Computed values

ZrCl4 on a (2×1)-O overlayer at threefold hollows on W(110), θ_O = 1/2 ML, undissociated, 0.88 molecules/nm² | rev-vdW-DF2 (remark: at best metastable, as a reacted form is lower in r2SCAN+rVV10) | minimum Zr-O distance between adsorbate Zr and surface O 2.12 Å
Zr(NEtMe)4 adsorbed on Ru(0001), with a quarter layer of O in hcp hollows (2×2), undissociated, 0.57 molecules/nm² | vdW-DF2 | minimum Zr-O distance between adsorbate Zr and surface O 2.16 Å
Zr(NEtMe)4 adsorbed on Mo(110), with half a layer of O in threefold hollows (2×1), undissociated, 0.55 molecules/nm² | r²SCAN+rVV10 (remark: at best metastable, as a reacted form is lower in r2SCAN+rVV10) | minimum Zr-O distance between adsorbate Zr and surface O 2.28 Å | minimum N-Mo distance between adsorbate N and surface Mo 2.28 Å | minimum H-Mo distance between adsorbate H and surface Mo 2.10 Å | largest Δr(Zr–N) upon adsorption 0.304 Å | largest Δr(C–H) upon adsorption 0.111 Å | largest Δr(C–N) upon adsorption -0.044 Å
Zr(NMe2)4 adsorbed on amorphous InGaZnO4 with 6.9 OH per nm², undissociated, 0.86 molecules/nm² | r²SCAN+rVV10 (remark: one small patch, and a learned potential made the glass; the surface is metastable, as it has a lower form; at best metastable, as a reacted form is lower in r2SCAN+rVV10) | minimum Zr-O distance between adsorbate Zr and surface O 2.20 Å | minimum N-Ga distance between adsorbate N and surface Ga 2.00 Å | shortest donor-H-to-acceptor distance in O-H···N hydrogen bonds from the surface 1.61 Å | largest Δr(Zr–N) upon adsorption 0.214 Å | largest Δr(C–N) upon adsorption 0.030 Å
Zr(NEtMe)4 adsorbed on amorphous Al2O3 with 7.2 F per nm², undissociated, 0.45 molecules/nm² | r²SCAN+rVV10 (remark: one small patch, and a learned potential made the glass; the surface is metastable, as it has a lower form) | minimum Zr-O distance between adsorbate Zr and surface O 2.68 Å | minimum Zr-F distance between adsorbate Zr and surface F 2.55 Å | minimum N-Al distance between adsorbate N and surface Al 1.94 Å | largest Δr(Zr–N) upon adsorption 0.210 Å | largest Δr(C–N) upon adsorption 0.048 Å | largest Δr(C–H) upon adsorption -0.014 Å